DFT results

[r²SCAN molecular dynamics] H/Ge(100)-(2×1) (two H per dimer, one on each atom), recoil ejection of Ge from the surface, kick along the outward normal to the Ge atom, which has 4 Ge-Ge bonds to the surface and lies 2.72 Å below the highest atom, 1.28 nm² cell at 0 K, one trajectory after a recoil of 10.96 eV: Ge rise (t = 9.8 fs) = 0.52 Å, Ge rise (t = 21.07 fs) = 1.05 Å, Ge rise (t = 33.42 fs) = 1.56 Å, Ge rise (t = 46.62 fs) = 2.08 Å, Ge rise (t = 59.82 fs) = 2.56 Å, Ge rise (t = 73.02 fs) = 3.01 Å